Computed values

Formula, Symmetry, Case, Theory, Mean lattice thermal conductivity in r2SCAN at 300 K [W/(m K)], Lattice thermal conductivity in its worst direction at 300 K by the Boltzmann equation in r2SCAN [W/(m K)], Ratio of the best direction's lattice thermal conductivity to the worst's at 300 K by the Boltzmann equation in r2SCAN, "Mean width of the phonons, as a share of their frequency, at 300 K by the Boltzmann equation in r2SCAN [%]"
GaAuTi, "R3m, No. 160", temperature: 300, Boltzmann equation in r²SCAN, 9.55, 8.62, 1.33, 0.62